When Se_S in hexagonal ordered YTe0.5S0.5 in No. 194 (1 of 8 replaced) is calculated with DFT-PBEsol, the density of states within about 0.4 eV of the Fermi level is 0.319 states/eV per atom. When the (101) surface plane of tetragonal ordered Ta1.5Nb0.5Mn in No. 123 (11.7 Å slab) is calculated with DFT-PBEsol, the calculated band gap is 0.00 eV. When the (11-20) surface plane of trigonal ordered Sc0.5Al0.5N in No. 156 (8.3 Å slab) is calculated with HSE12, the ionization energy is 5.27 eV. When an ultrathin sheet of monoclinic PtS6SnTa in No. 8 (1 layer thick) is calculated with DFT-HSE06 (remark: doubtful), the work function is 5.28 eV. When tetragonal ordered Rb0.5Na0.5MgBi in No. 99 is calculated with DFT-PBEsol, the volume is 32.9 Å³/atom. When a film with its surfaces parallel to the (100) planes of InScSr (thickness t ≈ 7 Å (ordered-cell indices), Mg substitution at the outermost In sites) is calculated with DFT-HSE06, the calculated band gap is 0.00 eV. When Re_Si in tetragonal Co2HfSi2 in No. 139 (1 of 10 replaced) is calculated with DFT-r2SCAN, the substitution energy is 3.46 eV. When Os substituting for Fe in Fe3Ge2 in C2/m (1 in 18) is calculated with DFT-PBEsol, the density of states within about 0.4 eV of the Fermi level is 0.760 states/eV per atom, the spin polarisation near the Fermi level is -42.50 %, the net spin moment of the cell is 28.94 μB and the largest spin moment on one atom is 1.880 μB.